| crystal | symmetry | system | functional | remark | result |
|---|---|---|---|---|---|
| bare TiN(100) | - | full inhibitor layer of 1,3-dimethylimidazol-2-ylidene (bound by IMe → C5H7N2* + ½ H2), 1.78 nm² cell, 3.4 molecules per nm² | r²SCAN+rVV10 | - | largest pinhole diameter after desorption of the least strongly bound molecule 3.2 angstrom; van der Waals surface coverage 0.92; D_max of the openings in the layer 2.7 angstrom; average height of each molecule's highest atom above the surface 5.4 angstrom |
| interstitial H in amorphous In-Ga-Zn oxide (In:Ga:Zn = 1:1:4) | - | mean over samples | HSE06 (relaxed in HSE06) + transition-state theory with r²SCAN prefactors | a learned potential made the glass; the activation energy is too high, to judge by measurements | activation energy for defect diffusion (charge +1, 100–400 °C) 1.18 eV |
| gaseous SiFBr2I | - | name: dibromofluoroiodosilane | r²SCAN-D4//ωB97X-D3(BJ) | - | adiabatic ionisation potential (AIP) 9.70 eV |
| corundum (aluminium oxide) | - | C-for-O substitution adjacent to a N-for-O substitution, charge +1, spin 1, about C1 symmetry, nucleus: Al with 5 O at 1.86 to 1.98 Å and 1 N at 1.96 Å, 2.76 Å from the atom with the most spin | HSE | the ground state is unsure; the isotropic part lacks core polarization | smallest-magnitude principal component of A(²⁷Al) 34.3 MHz; intermediate-magnitude principal component of A(²⁷Al) 34.6 MHz; principal ²⁷Al hyperfine coupling of largest magnitude 43.3 MHz |
| Si0.5Ge0.5(100), with OH on each dimer's Si and H on its Ge, on alternate sides of the row, after replacing 3.3 OH per nm² by F | - | A = 1.23 nm² per surface cell | r²SCAN+rVV10 | one random arrangement of the alloy | ⟨q_Bader⟩, added F, CN_Si = 1 -0.88 e; ⟨d(F–Si)⟩ for added F bonded to 1 Si 1.609 angstrom |
| monoclinic gallia | - | F-for-O substitution adjacent to a Ga monovacancy, charge -1, spin 1/2, on the Ga site with 4 O at a mean 1.84 Å and the O site with 3 Ga at a mean 1.91 Å, about Cs symmetry, nucleus: Ga with 4 O at 1.82 to 1.86 Å, 4.28 Å from the atom with the most spin | PBEsol on HSE06 geometries | the isotropic part lacks core polarization | ⁶⁹Ga isotropic hyperfine coupling -7.59 MHz; b(⁶⁹Ga) (axial hf term, A∥ = a + 2b) 0.49 MHz |
| low-density a-InGaZnO4 (ρ = 4.75 g/cm³) | - | O atom (bonded to 1 In, 1 Ga and 1 Zn at 1.84 to 2.12 Å), quenched sample no. 5, free of defects | HSE06 on r²SCAN geometries | such values missed their lab check; a learned potential made the glass | oxygen-17 quadrupolar coupling C_Q 3.62 MHz |
| the Hf adatom on Si-terminated C49 HfSi2(021) | - | top atoms shifted to the lowest form found in the cut's own cell | RPBE | the same calculation in r2SCAN missed its lab check on pure metals' adatoms; a lower path may exist; uses lower magnetic states in which it wasn't relaxed | migration energy along [100] 0.62 eV; E_a of diffusion ∥ [100], formation energy included, stoichiometric crystal at 300 °C 2.82 eV; migration barrier perpendicular to [100] 1.14 eV; activation energy for diffusion perpendicular to [100] (formation + migration), stoichiometric crystal at 300 °C 3.35 eV |
| one Ni atom on a perfect, vacancy-free 1H-WS2 ML sheet (freestanding) | - | - | RPBE on r²SCAN+rVV10 geometries | not checked against measurements | energy barrier for passing through the monolayer from the landing site 4.21 eV |
| face-centred cubic Ir(001) / N / face-centred cubic Ir(001) stack with N at 6.8 × 10¹⁴ cm⁻² | - | stacking from bottom to top, close-packed rows parallel | PBEsol + Landauer transport | the same calculation in r2SCAN missed its lab check on sharp joins of pure metals; an idealized interface | RA 0.527 fΩ m²; R̄ 51.8 %; Landauer conductance per unit area 0.9826 ×10¹⁵ S/m² |
| rock-salt magnesia | - | As interstitial | G0W0 from r²SCAN + r²SCAN relaxation energies | a lower state may be missing; an unsure finite-size correction; the host's gap may be too narrow; not converged with the cell's size; not checked against measurements | (+1/+3) transition level above the valence band 4.06 eV |
| RhTe | P63/mmc | - | RPBE | not checked against measurements | a-axis ρ₀λ figure of merit in the constant-mean-free-path approximation 11.5 ×10⁻¹⁶ Ω m²; (ρ₀λ)_c, constant mean free path 7.87 ×10⁻¹⁶ Ω m²; direction-averaged ρ₀λ product (constant mean free path approximation) 9.96 ×10⁻¹⁶ Ω m² |
| bare Mo(110) | - | reaction MoO2Br2 → MoO2Br* + Br* at a full inhibitor layer of (dimethylamino)trimethylsilane (bound by SiMe3(NMe2) → SiC5H14N* + ½ H2; 2.0 per nm²), 1.54 nm² cell | r²SCAN+rVV10 | other bonds change too; the inhibitors move aside, over an unknown barrier | atoms-in-molecules (AIM) charge of the reacting Br atom at the transition state -0.58 e |
| substitutional La on the Pt site in freestanding 1T-PtSe2 monolayer | - | - | dielectric-dependent range-separated hybrid r²SCAN | - | most positive stable charge state 1 e; lower limit of the stable charge-state range -1 e |
| α-quartz SiO2(10-10) with 7.6 vicinal silanols per nm² | - | surface O atom (bonded to 2 Si; 1.1 Å below the surface's top heavy atom; one of 5 alike) | r²SCAN on r²SCAN+rVV10 geometries | - | ground-state Bader charge of O -1.62 e; Bader charge of O with the core hole (hole charge included) -0.90 e |
| gaseous NEt2 | - | name: diethylaminyl radical | binary-encounter-Bethe (BEB) theory on Hartree-Fock orbitals with an ωB97M-V threshold | not checked against measurements | electron-impact ionization rate constant (Maxwellian EEDF, T_e = 2 eV) 1.9e-16 m³/s; electron-impact ionization rate constant (Maxwellian EEDF, T_e = 3 eV) 1.7e-15 m³/s; electron-impact ionization rate constant (Maxwellian EEDF, T_e = 5 eV) 1.3e-14 m³/s; electron-impact ionization rate constant (Maxwellian EEDF, T_e = 10 eV) 7.7e-14 m³/s |